Calculated properties

Within DFT-PBEsol, Co4MoTa [F-43m] is found to have an a-axis lattice constant of 6.596 angstrom, a mass density of 11.87 g cm⁻³ and an average distance from each atom to its closest neighbor of 2.464 angstrom.

Within PET-OMat-S (machine-learned potential), FeLuTe3 [Pm-3m] is found to have a formation energy per atom of -0.01 eV atom⁻¹.

Within DFT-PBE, PtSi4 [P4/nbm] (-1.5% uniaxial strain along [100]) (remark: doubtful: the k-mesh, or the interpolation on it, may be too coarse) is found to have a density of states N(E) averaged over approximately EF ± 0.2 eV of 0.289 states/eV per atom.

Within Tersoff (force field), wurtzite gallium nitride [P63mc] (strained +1.8% in shear between [0001] and [11-20]) is found to have an elastic strain energy of 0.946 meV atom⁻¹ and a shear stress component of 1.504 GPa.

Zn7S4Se3 [R3m] (+2.4% (0001) biaxial strain) was studied in optB88-vdW, where its volume equals 22.6 Å³ per atom.

Ru2Br3I3 [Amm2] was studied in rev-vdW-DF2, where its density of states N(E) averaged over approximately EF ± 0.2 eV equals 0.777 states/eV per atom.

Within LAK, NiCoO2 [R-3m] is found to have a volume of 10.0 Å³ per atom.

Within DFT-PBEsol, an ultrathin sheet of tantalum diselenide (same cell size and shape as TaS2) is found to have a workfunction of 4.76 eV.

Within rigid-ion Morse (force field), nickel germanate [Fd-3m] (-0.8% (001) biaxial strain) is found to have a volume of 10.1 Å³ per atom.

Within PBEsol+D3, AlBN2 [P-3m1] (4.5 GPa) is found to have a directionally averaged hole effective mass (harmonic mean) of 2.232 m₀.

LuLaSe3 [P21/m] was studied in PBEsol+D3(BJ) (remark: doubtful: it relaxed to a cell whose proportions differ from the given one's by over 8%), where its volume equals 26.3 Å³ per atom.

NbTaAg2S6 [Pmc21] was studied in MACE-MPA-0 (machine-learned potential), where its volume equals 23.9 Å³ per atom.

Within vdW-DF-cx, Ba2SrZr3O9 [Amm2] (remark: doubtful: it includes the strain energy of another functional's geometry) is found to have a formation energy per atom of -3.58 eV atom⁻¹.

Fe2Mn [Cmme] (+0.8% (100) biaxial strain) was studied in DFT-PBEsol, where its magnetic moment per atom equals 1.70 Bohr magnetons per atom.

Within DFT-PBEsol, In2Zn2CdO6 [R3m] (+1.6% (11-20) biaxial strain) is found to have a volume of 13.7 Å³ per atom.

An ultrathin sheet of InBiSb2Te6 (biaxial strain ε∥ = -1.2%) was studied in PBE+D3(BJ) (remark: doubtful), where its ionization potential (IP) equals 4.78 eV.